DFT results

Formula  Space group  System  Functional  Result
Ba2SnI6  R-3m, rhombohedral  cell parameters taken from Sr2SnI6  r2SCAN+rVV10  mean distance to the nearest neighbour 3.319 Å; mean distance from the Ba site to its 6 nearest neighbours 3.377 Å
Bi2RuFeO6  P4/mmm  -  CHGNet 0.3.0 (machine-learned potential)  volume 13 Å³/atom
VCu2Ge  I4/mmm, tetragonal  -  DFT-r2SCAN  lattice constant a 3.585 Å; lattice constant c 8.047 Å; density 8.048 g/cm³; mean distance to the nearest neighbour 2.535 Å; shortest distance from Ge to its first shell of neighbours 2.535 Å; longest distance from Ge to its first shell of neighbours 2.695 Å
In2Ga3P4Sb  Cm, monoclinic  +2.4% [010] uniaxial strain, lateral dimensions fixed  PET-OMat-S (machine-learned potential)  energy relative to the unstrained cell 4.678 meV/atom; uniaxial stress, positive in tension 2.523 GPa